[HSE06 on r2SCAN geometries] amorphous InZnO_x (In/Zn = 1/2), H on metal at interstitial H (charge -1) (remark: such values missed their lab check, which had only other elements; a learned potential made the glass; some sites may ionize in a larger cell; some sites aren't minima in HSE06; some sites include a lasting rearrangement of the glass; most sites probably have a lower form): size of the quadrupole coupling C_Q of ²H (mean over 28 sites) = 0.054 MHz, size of the quadrupole coupling C_Q of ²H (lowest of 28 sites) = 0.030 MHz, size of the quadrupole coupling C_Q of ²H (highest of 28 sites) = 0.102 MHz, scatter (1σ) of the size of the quadrupole coupling C_Q of ²H (over 28 sites) = 0.018 MHz, size of the quadrupole coupling C_Q of ²H (mean over the 3 sites where it's bonded to 2 In and 1 Zn) = 0.036 MHz, size of the quadrupole coupling C_Q of ²H (mean over the 10 sites where it's bonded to 1 In and 1 Zn) = 0.064 MHz
[HSE06 on r2SCAN geometries] amorphous InZnO_x (In/Zn = 1/5), Zn atom (bonded to 4 O at 1.98 to 2.03 Å), pristine, quenched model 5 (remark: such values missed their lab check; a learned potential made the glass): quadrupole coupling C_Q of ⁶⁷Zn = 21.6 MHz
[RPBE + transition-state theory with a kT/h prefactor] In dangling-bond defect (two In–P back bonds, one In–O) in the interfacial region of Al2O3 on In-terminated InP(001), 0.4 Å into the InP from interface 2, the lower cation-terminated (001) face of InP against Al2O3, total charge 0, reaction: In-H + H2O → In-OH + H2 (remark: one path at one site in one model; an end point may not be fully relaxed; the path dips below its start; not checked against measurements): log10 of the zero-point-corrected forward rate per second (at 125 °C) = 5.1, log10 of the zero-point-corrected forward rate per second (at 400 °C) = 8.5
[a mean-field microkinetic model on optB88-vdW//rev-vdW-DF2 (worse than guessing on published processes)] Ru growth on Ru(10-15) by thermal ALD, half-cycle A: Ru(dmbd)(CO)3, half-cycle B: O2, doses: 10 Pa for 2 s then 100 Pa for 10 s, with 5 s purges, dmbd: 2,3-dimethylbutadiene (remark: this model missed its lab check; every site acts as a step edge in the model; the precursor already loosens a ligand as it lands; the model has no sink for the precursor's carbon, so any that stays limits growth; saturation is unsure, as dense layers rebuild the surface; the window has gaps): lowest temperature of the ALD window (scanned from 50 to 400 °C) = 125 °C
[HSE06 on r2SCAN+rVV10 geometries] α-In2Se3-type monolayer of Ga2Se2Te (Se-Ga-Se-Ga-Te from the bottom), geometry optimized from a polar guess, CN 4 metal at the bottom and CN 6 metal at the top (remark: not checked against measurements; another form is lower than the polar one): calculated band gap = 0.60 eV
[r2SCAN meta-GGA] amorphous InGaZnO4 (cooled at 3 K/ps), O atom (bonded to 3 In and 1 Zn; 3.13 Å from the defect) at an O vacancy (charge +2; the missing O was bonded to 1 In, 1 Ga and 1 Zn; nearest metals In at 2.1 Å, Ga at 2.4 Å, Zn at 2.7 Å, Ga at 3.6 Å and Ga at 3.7 Å) (remark: not checked against measurements; a learned potential made the glass; includes a lasting rearrangement of the glass; without the cell's charged background, about 0.2 eV higher per unit of positive charge; with the core hole its sign may differ): initial-state O 1s binding-energy shift (relative to its element's mean in the defect-free film) = 0.21 eV, initial-state O 1s binding-energy shift (relative to the same atom without the defect) = 0.20 eV
[BEEF-vdW on rev-vdW-DF2 geometries] bare m-ZrO2(001) surface, ordered monolayer of the thiol C6H6S (R-SH → RS* + H*, R = phenyl, H* on a surface anion), molecular coverage 2.48 nm⁻², 2 per periodic cell (remark: this kind of calculation missed its lab check; such changes were mostly too negative; the surface may rebuild to a lower form): change in work function on coating (the step in the vacuum level, with no band bending) = -0.67 eV
[rev-vdW-DF2] bare Ir(111), ordered monolayer of the phosphonic acid C6H2F5O3P (R-PO(OH)2 → RPO3H* + ½ H2, R = pentafluorophenyl), 3.93 molecules per nm², 2 per cell (remark: this kind of calculation missed its lab check; such changes were mostly too negative): change in work function on coating = -0.83 eV
[r2SCAN+rVV10//rev-vdW-DF2] the reaction WF6* + Si(CH3)3* → WF5* + SiF(CH3)3* on W(110) (remark: the same calculation in rev-vdW-DF2 missed its lab check; an adsorbed state has a lower form, perhaps behind a barrier; the path may rise further; a lower path, on which other bonds change too, may exist; only an estimate, as no saddle converged; further bonds break past the saddle): activation barrier from the separately adsorbed reactants = 0.68 eV
[HSE06 hybrid DFT] alpha-quartz silica, C incorporated on the O sublattice adjacent to a K interstitial, most stable geometry for each charge state (remark: the supercell may bias an open shell's anisotropy; depends on the cell's size; not checked against measurements): lowest principal value of the elastic dipole (positive if it expands the crystal) (charge +1, Fermi level at the valence band top) = 3.4 eV, middle principal value of the elastic dipole (positive if it expands the crystal) (charge +1, Fermi level at the valence band top) = 7.3 eV, highest principal value of the elastic dipole (positive if it expands the crystal) (charge +1, Fermi level at the valence band top) = 13.6 eV
[DFT (PBEsol)] Ni in Fm-3m, free-standing 3 nm thick (111) film, 15 atomic layers, 300 K, current along [10-1] (remark: not checked against measurements): ballistic conductance per width = 62.1 G₀/nm, ballistic conductance per cross-sectional area = 1.61 ×10¹⁵ S/m², ratio to the bulk's ballistic conductance per area = 0.843, ratio to the bulk's conductivity (at the same constant relaxation time) = 0.811, share of the ballistic conductance in the majority spin channel = 32 %
[ωB97M-V/SMD//B3LYP-D4] first transition state in the aqueous cleavage of the Si-O bond of Si(OH)2-O in the ring Si(OH)2O(SiH2O)4 (a cluster model of SiO2) by two HF, 3 further explicit waters, etchant at 1 mol/L, its parts already together, associative path; at this point: Si-F forms and 2 H transfers: Si-O Wiberg bond order (bond to the leaving group) = 0.63, intrinsic atomic orbital charge on the central Si = 1.91 e, intrinsic atomic orbital charge on the leaving O = -1.02 e, Si-F Wiberg bond order (forming bond) = 0.23
[r2SCAN on HSE06 geometries] gallium arsenide (GaAs), antisite As on the Ga sublattice adjacent to a missing Ga atom, charge 0, spin 1/2, about C1 symmetry, nucleus: As with 4 As at 2.48 Å, part of the defect, 4.67 Å from the atom with the most spin (remark: probably depends on the cell's size): quadrupole coupling eQVzz/h of ⁷⁵As = -47.1 MHz, net spin on the atom (in its Voronoi cell) = 0.000 electrons
[PBE0-D3(BJ)/SMD//B3LYP-D4] aqueous-phase reaction between H2O2 and Ti(OH)3(OTiF2(OH)) producing TiF2(OH)(OOH) and Ti(OH)4, non-ionized species at 1 mol·L⁻¹ in pure water, solvent not modeled explicitly (remark: checked against only a few measurements): Gibbs energy of reaction at 25 °C = 13.9 kJ/mol
[r2SCAN-D4//ωB97X-D3(BJ)] gas-phase ligand exchange Co(Me-amd)2 + BH3 → CoH(Me-amd) + BH2N(C(CH3)(NCH3))(CH3), Me-amd: N,N'-dimethylacetamidinate (remark: not checked against measurements; a far lower saddle may exist): transition-state enthalpy at 298 K (relative to the separated reactants, quartet path, step 2 of 2) = -80.4 kJ/mol
[DD-RSH-CAM] antimonselite (antimony selenide), Mg incorporated on the Sb sublattice, Wyckoff 4c, CN = 6 (Se), d_avg = 2.95 Å (remark: this method missed its lab check): transition level above valence band (+1/-1) = 0.36 eV, transition level below conduction band (+1/-1) = 1.01 eV